According to optB88-vdW on rev-vdW-DF2 geometries, an ordered monolayer of the phosphonic acid C12H24F3O3P (R-PO(OH)2 → RPO3H* + ½ H2, R = 12,12,12-trifluorododecyl) on bare Ir(111) (3.93 molecules per nm², 1 per cell) (remark: this kind of calculation missed its lab check; such changes were mostly too negative; noisy by about 0.05 eV) has an overlayer-induced change in work function ΔW of -1.04 eV.

According to rev-vdW-DF2, an ordered monolayer of the carboxylic acid C7HF5O2 (R-COOH → RCOO* + ½ H2, R = pentafluorophenyl) on pristine (0001) facet of Co (Γ = 3.17 molecules nm⁻², 2/cell) (remark: this kind of calculation missed its lab check; such changes were mostly too negative) has an overlayer-induced change in work function ΔW of 0.08 eV.

According to optB88-vdW on rev-vdW-DF2 geometries, an ordered monolayer of the carboxylic acid C11H5F17O2 (R-COOH → RCOO* + ½ H2, R = 1H,1H,2H,2H-perfluorodecyl) on pristine (0001) facet of Ti (Γ = 2.69 molecules nm⁻², 1/cell) (remark: this kind of calculation missed its lab check; r2SCAN+rVV10's magnetism here may be an artefact; such changes were mostly too negative; noisy by about 0.05 eV; a carboxylate has bent over, and binds through its carbon too; without spin, though the layer may be magnetic) has an overlayer-induced change in work function ΔW of -0.82 eV.

At the r2SCAN+rVV10 on rev-vdW-DF2 geometries level, an ordered monolayer of the phosphonic acid C18H39O3P (R-PO(OH)2 → RPO3* + H2, R = octadecyl) on bare Rh(111) (3.22 molecules per nm², 1 per cell) (remark: this kind of calculation missed its lab check; such changes were mostly too negative) shows an overlayer-induced change in work function ΔW of -0.66 eV.

At the optB88-vdW on rev-vdW-DF2 geometries level, an ordered monolayer of the alkyne C12H5F17 (R-C≡CH → RCC* + ½ H2, R = 1H,1H,2H,2H-perfluorodecyl) on bare Au(111) (2.75 molecules per nm², 1 per cell) (remark: this kind of calculation missed its lab check; such changes were mostly too negative; noisy by about 0.05 eV; without the herringbone reconstruction) shows an overlayer-induced change in work function ΔW of -0.31 eV.

According to rev-vdW-DF2, an ordered monolayer of the carboxylic acid C7H5F9O2 (R-COOH → RCOO* + H*, R = 1H,1H,2H,2H-perfluorohexyl, H* on a surface anion) on adsorbate-free rutile-type SnO2(110) (Γ = 3.11 molecules nm⁻², 2/cell) (remark: this kind of calculation missed its lab check; sensitive to the slab's thickness; such changes were mostly too negative) has a ΔΦ (vacuum level shift, no band bending) of -0.17 eV.

At the r2SCAN+rVV10 on rev-vdW-DF2 geometries level, an ordered monolayer of the amine C12H27N (R-NH2 → RNH2*, R = dodecyl) on pristine (111) facet of Al (Γ = 4.84 molecules nm⁻², 1/cell) (remark: this kind of calculation missed its lab check; such changes were mostly too negative; a thicker slab binds a little more weakly) shows an overlayer-induced change in work function ΔW of -2.90 eV.

According to BEEF-vdW on rev-vdW-DF2 geometries, an ordered monolayer of the thiol C8H18S (R-SH → RS* + H*, R = octyl, H* on a surface anion) on adsorbate-free rutile-type GeO2(110) (Γ = 3.74 molecules nm⁻², 2/cell) (remark: this kind of calculation missed its lab check; sensitive to the slab's thickness; such changes were mostly too negative) has a ΔΦ (vacuum level shift, no band bending) of -1.78 eV.

At the r2SCAN+rVV10 on rev-vdW-DF2 geometries level, an ordered monolayer of the carboxylic acid C19H38O2 (R-COOH → RCOO* + ½ H2, R = octadecyl) on pristine (0001) facet of Ru (Γ = 3.97 molecules nm⁻², 1/cell) (remark: this kind of calculation missed its lab check; such changes were mostly too negative) shows an overlayer-induced change in work function ΔW of -1.73 eV.

According to r2SCAN+rVV10 on rev-vdW-DF2 geometries, an ordered monolayer of the alkyne C12H5F17 (R-C≡CH → RCC* + ½ H2, R = 1H,1H,2H,2H-perfluorodecyl) on bare Ag(111) (2.32 molecules per nm², 1 per cell) (remark: this kind of calculation missed its lab check; such changes were mostly too negative) has an overlayer-induced change in work function ΔW of 0.06 eV.

At the optB88-vdW on rev-vdW-DF2 geometries level, an ordered monolayer of the amine C4H11N (R-NH2 → RNH2*, R = butyl) on adsorbate-free rutile-type TiO2(110) (Γ = 2.61 molecules nm⁻², 1/cell) (remark: this kind of calculation missed its lab check; sensitive to the slab's thickness; such changes were mostly too negative) shows a ΔΦ (vacuum level shift, no band bending) of -1.99 eV.

At the BEEF-vdW on rev-vdW-DF2 geometries level, an ordered monolayer of the amine C4H11N (R-NH2 → RNH2*, R = butyl) on bare CoSi2(111), ending in a Si-Co-Si trilayer (Γ = 5.47 molecules nm⁻², 2/cell) (remark: this kind of calculation missed its lab check; such changes were mostly too negative; not every molecule is bonded to the surface) shows an overlayer-induced change in work function ΔW of -2.75 eV.

At the r2SCAN+rVV10 on rev-vdW-DF2 geometries level, an ordered monolayer of the thiol C7H8S (R-SH → RS* + H*, R = benzyl, H* on a surface anion) on bare (0001)-oriented α-Al2O3 substrate (Γ = 2.56 molecules nm⁻², 1/cell) (remark: this kind of calculation missed its lab check; such changes were mostly too negative) shows a ΔΦ (vacuum level shift, no band bending) of -0.91 eV.

According to optB88-vdW on rev-vdW-DF2 geometries, an ordered monolayer of the alkene C14H28 (C-H* + R-CH=CH2 → C-CH2CH2R*, R = dodecyl) on H-terminated diamond(111), with one H on each top C atom (Γ = 5.21 molecules nm⁻², 2/cell) (remark: this kind of calculation missed its lab check; such changes were mostly too negative) has a ΔΦ (vacuum level shift, no band bending) of -0.43 eV.

At the BEEF-vdW on rev-vdW-DF2 geometries level, an ordered monolayer of the phosphonic acid C12H27O3P (R-PO(OH)2 → RPO3H* + ½ H2, R = dodecyl) on unmodified NiAl (110) surface (Γ = 3.46 molecules nm⁻², 2/cell) (remark: this kind of calculation missed its lab check; such changes were mostly too negative) shows an overlayer-induced change in work function ΔW of -1.63 eV.

According to BEEF-vdW on rev-vdW-DF2 geometries, an ordered monolayer of the amine C18H39N (R-NH2 → RNH2*, R = octadecyl) on bare WC(0001), ending in W (Γ = 5.47 molecules nm⁻², 2/cell) (remark: this kind of calculation missed its lab check; such changes were mostly too negative) has an overlayer-induced change in work function ΔW of -3.01 eV.